Computed values

PBE0-D3(BJ)//ωB97X-D3(BJ) run on gas-phase reaction e + OAc → CH3CO + O⁺ + 2e, parent molecule: the neutral radical of the acetato ligand (remark: not checked against measurements) finished: thermochemical threshold energy at 0 K = 18.33 eV
DFT (r2SCAN) run on a-InGaZnO4 (low density, 5.53 g/cc), O atom (bonded to 1 In, 1 Ga and 2 Zn; 2.49 Å from the defect) at an O vacancy holding two H (charge 0; as two H on metals; the missing O was bonded to 2 In, 1 Ga and 1 Zn; nearest metals Ga at 1.7 Å, Zn at 2.1 Å, In at 2.5 Å, In at 2.8 Å and Ga at 2.9 Å) (remark: not checked against measurements; a learned potential made the glass; with the core hole its sign may differ) finished: initial-state O 1s binding-energy shift (relative to its element's mean in the defect-free film) = 0.13 eV, initial-state O 1s binding-energy shift (relative to the same atom without the defect) = -0.41 eV
r²SCAN+rVV10 run on HNO3 adsorbed on hydroxylated α-Al2O3(0001), with 15.3 bridging OH per nm², coverage 0.73 per nm², intact finished: deformation energy of the surface = 0.19 eV, deformation energy of the adsorbate = 0.60 eV, interaction energy of the deformed adsorbate and surface = -1.83 eV, nonlocal dispersion term of the adsorption energy = -0.17 eV, zero-point energy change on adsorption = -0.03 eV, highest harmonic wavenumber of the adsorbate = 1711 cm-1
DFT (r2SCAN) run on a regular Si-Si bond near the interface of SiO2 on Si0.5Ge0.5(001) strained to Si, 1.6 Å into the Si0.5Ge0.5 from interface 1, total charge 0, reaction: among the atoms of Si-Si + H2O, a step that breaks Si-Si and O-H and forms Si-O, Si-H and Si-O (remark: one path at one site in one model; a more direct path may be much lower; not checked against measurements) finished: energy of the transition state relative to the neutral site alone and H2O in the gas = 2.15 eV
DFT (r2SCAN) run on amorphous In-Ga-Zn oxide (In:Ga:Zn = 1:1:4), Zn atom (bonded to 4 O; 3.59 Å from the defect) at an O vacancy (charge +2; the missing O was bonded to 1 In, 1 Ga and 1 Zn; nearest metals In at 2.3 Å, Zn at 2.5 Å, Ga at 2.7 Å, In at 3.4 Å and In at 3.5 Å) (remark: not checked against measurements; a learned potential made the glass; without the cell's charged background, about 0.2 eV higher per unit of positive charge; with the core hole its sign may differ) finished: initial-state Zn 1s binding-energy shift (relative to its element's mean in the defect-free film) = 0.52 eV, initial-state Zn 1s binding-energy shift (relative to the same atom without the defect) = 0.05 eV
DD-PBE0 on HSE06 geometries run on monoclinic HfO2, molybdenum atom occupying a hafnium lattice site, charge -2, spin 1, about C1 symmetry, nucleus: Hf with 7 O at 2.03 to 2.25 Å, 3.16 Å from the atom with the most spin (remark: hardly checked against measurements for such a metal; this charge is never the stable one; the isotropic part lacks core polarization) finished: isotropic ¹⁷⁷Hf hyperfine coupling a = 11.7 MHz, axial ¹⁷⁷Hf hyperfine coupling b (A∥ = a + 2b) = 0.25 MHz
PBEsol + Boltzmann transport run on fcc aluminum (111) surface beneath a thin melt-quenched layer of SiO2, 38×10¹⁸ atoms/m² layer, arithmetic mean of 2 samples, lateral supercell area 111 Å² (remark: the same calculation in r2SCAN missed its lab check; a learned potential made the layer) finished: diffuseness 1 - p of electron scattering (share of drift momentum lost, 0 if specular) = 0.896, added resistivity times thickness per surface of a thick film = 8.00 μΩ cm nm
r²SCAN+rVV10 run on β-Si3N4(0001) with 6.0 OH and 6.0 NH per nm², reaction O-H* + HfCpCl3 → O-Hf(C5H5)Cl2* + HCl (HfCpCl3 = trichloro(cyclopentadienyl)hafnium), 1.50 nm² cell (remark: not checked against measurements; the slab has a lower form) finished: reaction energy (from the separated reactants to the separated products) = -0.23 eV
PBEsol + Boltzmann transport with a constant mean free path run on RhBaGe3 (I4mm), relaxed using the r2SCAN functional (remark: not checked against measurements) finished: transverse orbital magnetoresistance Δρ/ρ (averaged over three axes, with field times mean free path at 100 T nm) = 1.1 %, transverse orbital magnetoresistance Δρ/ρ (averaged over three axes, with field times mean free path at 1000 T nm) = 29 %, longitudinal orbital magnetoresistance Δρ/ρ (averaged over three axes, with field times mean free path at 100 T nm) = 0.46 %, longitudinal orbital magnetoresistance Δρ/ρ (averaged over three axes, with field times mean free path at 1000 T nm) = 12 %
DFT-PBEsol run on Nb/N co-substituted polar orthorhombic Hf0.5Zr0.5O2, Nb at 6.25% of the cation sublattice and N at 3.12% of the anion sublattice, relaxed lattice parameters and positions (zero stress), one Hf15Zr15Nb2O62N2 SQS, no configurational averaging (remark: not checked against measurements) finished: computed band gap (counting any defect levels) = 3.14 eV
hybrid DFT (HSE06) run on V_O defect in the interface region of a-Al2O3 on a-SiO2, 1.2 Å from interface 2 in a-Al2O3, coordinated by 2 Al (remark: one site in one model; a metastable level; includes a wider rearrangement of the stack; not converged with the cell's size; a lower structure may be missing; this method missed its lab check; includes rebonding) finished: vertical level above valence band of amorphous Al2O3 (charge +1 to +2) = -0.17 eV, relaxation energy after the vertical transition (charge +1 to +2) = 3.25 eV, mass-weighted displacement ΔQ between the charge states (+2/+1) = 20.5 amu^½ Å
r²SCAN + SOC run on IrLaGe (I4_1md), relaxed using the r2SCAN functional finished: ballistic conductance per area (across the (001) plane) = 0.186 ×10¹⁵ S/m², ballistic conductance per area (across the (100) plane) = 0.219 ×10¹⁵ S/m², ballistic conductance per area (across the (110) plane) = 0.216 ×10¹⁵ S/m², ballistic conductance per area (across the (101) plane) = 0.223 ×10¹⁵ S/m², ballistic conductance per area (across the (111) plane) = 0.218 ×10¹⁵ S/m²
hybrid DFT (HSE06) run on C (Fd-3m), substitutional cobalt atom, most stable geometry for each charge state finished: change in formation energy at a hydrostatic volume change of -1.5% (charge +1, Fermi level at the valence band top) = 320 meV, change in formation energy at a hydrostatic volume change of +1.5% (charge +1, Fermi level at the valence band top) = -311 meV, change in formation energy at -2% biaxial strain in the (001) plane in the most favourable orientation (charge +1, Fermi level at the valence band top) = 887 meV, change in formation energy at +2% biaxial strain in the (001) plane in the most favourable orientation (charge +1, Fermi level at the valence band top) = -481 meV, change in formation energy at -1% strain under uniaxial stress along [110] in the most favourable orientation (charge +1, Fermi level at the valence band top) = 234 meV, change in formation energy at +1% strain under uniaxial stress along [110] in the most favourable orientation (charge +1, Fermi level at the valence band top) = -121 meV
DFT (LDA) run on wurtzite GaN containing 8.33 at.% indium relative to total cations, (0001) film, -1% biaxial strain, one Ga44In4N48 SQS, single-domain (remark: not checked against measurements) finished: elastic constant C11 = 366 GPa, elastic constant C12 = 151 GPa, elastic constant C13 = 106 GPa, elastic constant C33 = 409 GPa, elastic constant C44 = 89 GPa
hybrid DFT (HSE06) run on c-Si, substitutional tellurium atom paired with a single vacancy, charge -1, spin 1/2, about Cs symmetry, nucleus: Si with 4 Si at 2.36 Å, 4.0 Å from the atom with the most spin, mean of 2 alike finished: net spin on the atom (in its Voronoi cell) = 0.014 electrons, net s spin on the atom (in its PAW sphere) = 0.001 electrons, net p spin on the atom (in its PAW sphere) = 0.005 electrons
r²SCAN on r²SCAN+rVV10 geometries run on 4H-SiC(0001), with one H on each top Si atom, F atom (in HF, which has no bond to the surface; bonded to H; donating an H bond to F) of reacted XeF2 (split into Xe (with no bond to the surface), HF (with H from the slab, with no bond to the surface) and F (on Si)), coverage 1.02 per nm² (remark: other products may be lower) finished: Bader charge of F (ground state) = -0.79 e, Bader charge of F (with the core hole, counting its charge) = -0.09 e, adsorbate's gain of Bader electrons with the core hole (which overstates the charge transfer) = 0.07